Computed values

Q: What does PET-MAD-S 1.6 (machine-learned potential) give for CaPdBN (P4/nmm)?
A: The bulk modulus K is 121 GPa.

Task: estimate the PBEsol result for HfTi2Ru4Al (Pmmm).
Answer: bulk modulus K 224 GPa

Task: estimate the PBEsol result for TaNbP2 (Pc).
Answer: bulk modulus K 212 GPa

Task: estimate the PBEsol result for Hf3Au2CuAl3 (P-62m).
Answer: bulk modulus K 148 GPa